Calculated properties

As measured, CuGaSe2 (I-42d) has a hole mass of 1.2 m_e. According to r2SCAN+D3(BJ), CuGaSe2 in Ibam has a hole effective mass m_h* harmonically averaged over directions of 0.445 m_e.
According to DFT (LDA), fergusonite YNbO4 in C2/c (+1.12% shear strain between [100] and [010]) has a hole effective mass m_h* harmonically averaged over directions of 1.706 m_e.
At the DFT-r2SCAN level, Ga7P2As3Sb2 in Cm shows a hole effective mass m_h* harmonically averaged over directions of 0.224 m_e and a median optical excitation energy of 4.061 eV.
According to r2SCAN+D3(BJ), C6H4ClNO2 in P-1 (pressurized to 1.5 GPa) (remark: doubtful: two programs disagree under rVV10) has a hole effective mass m_h* harmonically averaged over directions of 3.635 m_e.
At the DFT-HSE06 level, RbBrCl2 in R-3m (+1% biaxial strain parallel to (0001)) (remark: doubtful) shows a hole effective mass m_h* harmonically averaged over directions of 2.367 m_e.
At the AK13 level, Sr3GeO5 in P-43m (remark: doubtful) shows a hole effective mass m_h* harmonically averaged over directions of 1.751 m_e.
At the TPSS level, marcasite FeS2 in Pnnm shows a hole effective mass m_h* harmonically averaged over directions of 0.834 m_e.
At the rVV10 level, C6H16O14 in P-1 shows a hole effective mass m_h* harmonically averaged over directions of 1.851 m_e.
At the AM05 level, ZnSb2SeSCl2 in Cm shows a hole effective mass m_h* harmonically averaged over directions of 0.673 m_e.
According to r2SCAN+rVV10, Sn3ZrSSe7 in Cm (remark: doubtful: the gap is so narrow that the bands may be inverted) has a hole effective mass m_h* harmonically averaged over directions of 0.690 m_e.
According to DFT-HSE06, monoclinic WO3 in P21/c (sheared by +3% between the [010] and [001] axes) has a hole effective mass m_h* harmonically averaged over directions of 1.616 m_e, a strain-induced change in total energy of 2.635 meV atom⁻¹ and a shear stress of 1.970 GPa.
At the DFT-PBEsol level, γ-MgH2 shows a hole effective mass m_h* harmonically averaged over directions of 1.079 m_e.